We ran r2SCAN meta-GGA on In₄Ga₃Sn (Pc) and found that its formation energy from the elements is 0.06 eV/atom.
We ran r²SCAN+rVV10 on Sr₂Rh₃AgBi₄ (P4̄m2) and found that its formation energy from the elements is -0.42 eV/atom.
We ran r²SCAN+U on Ba₂MnPdO₆ (R3̄m) and found that its formation energy from the elements is -2.09 eV/atom.
When NH4Fe(SO4)2 (R3) is calculated with r²SCAN+U+rVV10, the formation energy from the elements is -1.30 eV/atom.
We ran r²SCAN+rVV10 on PbSn₃Br₈ (R3̄m) and found that its formation energy from the elements is -0.84 eV/atom.
When C₁₅H₁₈N₂O₄S (P1̄) is calculated with r²SCAN+rVV10, the formation energy from the elements is -0.28 eV/atom.
We ran r2SCAN meta-GGA on Na₂AsS₃ (C2/m) and found that its formation energy from the elements is -0.84 eV/atom.
We ran r²SCAN+rVV10 on Ba₄PdBi₈ (Pmm2) and found that its formation energy from the elements is -0.77 eV/atom.
When Pb₃Zn₃PoO₆(PO₄)₂ (P321) is calculated with r2SCAN meta-GGA, the formation energy from the elements is -1.73 eV/atom.
When Ca₈AgGa₂ (C2/m) is calculated with r2SCAN meta-GGA, the formation energy from the elements is -0.28 eV/atom.
We ran r2SCAN meta-GGA on Sc2MgNi (P4/mmm) and found that its formation energy from the elements is -0.26 eV/atom.
When LiCo(SeO₄)₂ (C2/m) is calculated with r²SCAN+U, the formation energy from the elements is -1.06 eV/atom.
We ran r2SCAN meta-GGA on HoB₄ (holmium tetraboride) (P4/mbm) and found that its formation energy from the elements is -0.67 eV/atom.
When Sc₂MgTiC (P4/mmm) is calculated with r2SCAN meta-GGA, the formation energy from the elements is -0.37 eV/atom.
We ran r2SCAN meta-GGA on ordered Zr₀.₈Ti₀.₂Fe (P4/mmm) and found that its formation energy from the elements is -0.04 eV/atom.
We ran r2SCAN meta-GGA on ScTaFe2 (P4/mmm) and found that its formation energy from the elements is 0.01 eV/atom.
We ran r2SCAN meta-GGA on Eu₅V₃O₇S₆ (Pmmn) and found that its formation energy from the elements is -2.46 eV/atom.
When ordered RaTe₀.₂S₀.₈ (C2/m) is calculated with r²SCAN+rVV10, the formation energy from the elements is -2.20 eV/atom.
We ran r²SCAN+rVV10 on Ag₂HgCl₄ (I4̄2m) and found that its formation energy from the elements is -0.66 eV/atom.
When YZn₂Si₂ (I4/mmm) is calculated with r2SCAN meta-GGA, the formation energy from the elements is -0.36 eV/atom.
When Mg4Zn5 (I4/mmm) is calculated with r2SCAN meta-GGA, the formation energy from the elements is -0.03 eV/atom.
When Pt₂Ge₃ (R3̄c) is calculated with r2SCAN meta-GGA, the formation energy from the elements is -0.31 eV/atom.
When CeAuBr₆ (C2/m) is calculated with r²SCAN+rVV10, the formation energy from the elements is -1.09 eV/atom.
When CoNi₃P₂ (Ibam) is calculated with r2SCAN meta-GGA, the formation energy from the elements is -0.46 eV/atom.